Simulation summary

compound; symmetry; functional; remark; energy relative to the composition-weighted average of Na3AsS4 and Na3PS4 in their Pmn21 forms [meV per atom]
monoclinic Na6AsPS8; Pm, monoclinic; r2SCAN+D3(BJ)-ATM; doubtful: it includes the strain energy of another functional's geometry; 0.233